Simulation summary

According to optB86b-vdW, CdCN2 in I-42d has a calculated E_gap of 2.43 eV. According to MS1, FeSi-type PdAl has a V/N of 14.3 Å3/atom. According to HSE06, Ca2PtSe in P4/mmm has a calculated direct gap E_g,dir of 1.567 eV. At the PBEsol level, CoNiCd₂ in P4/mmm shows a V/N of 14.4 Å3/atom. According to GFN1-xTB (tight binding), zinc-blende GaN (-1.2% biaxial strain in the (110) plane) has a ΔE vs. the undeformed cell of 2.381 meV/atom and an average in-plane stress (σ_xx + σ_yy)/2 (tensile > 0) of -2.486 GPa. According to PET-OMat-S (machine-learned potential), Al₆MoWCo₄ in I4/mmm has a V/N of 12.8 Å3/atom. According to PBEsol, Ca₃Sn₂PbS₆ in C2/m has a frequency of the lowest Γ-point optical mode (negative values denote imaginary frequencies) of 55.96 cm^-1. At the HSE06 level, ScCa₂BiO₆ in R3 (+2.25% shear strain between [0001] and [11-20]) shows a calculated direct gap E_g,dir of 3.941 eV. According to PET-MAD-S 1.6 (machine-learned potential), MoSi₅C₆ in P3m1 has an enthalpy of formation of -0.16 eV/atom. According to HSE06, WMoNiAl in F4̄3m (on the lattice of TaMoNiAl) has a density of states within about 0.2 eV of the Fermi energy of 0.191 states/eV per atom, a spin polarisation near the Fermi level of 99.97 % and a maximum atom-resolved spin moment of 1.012 μ_B. At the LDA level, RbNaAu₄P₂ in I4̄ shows a hole effective mass (harmonic mean over directions) of 0.185 m_0. At the HSE06+D3 level, HfS2 in R-3m (+1% uniaxial strain along [0001]) shows an a-axis lattice constant of 3.617 Å, a lattice constant c of 18.60 Å, a density of 5.737 g/cm^3, an average nearest-neighbour interatomic distance of 2.533 Å, a shortest S–neighbor distance in the first coordination shell of 2.533 Å and a longest S bond length in the first coordination shell of 2.533 Å. Experimentally, unstrained HfS2 (hexagonal, P-3m1) has a density of 6 g/cm³.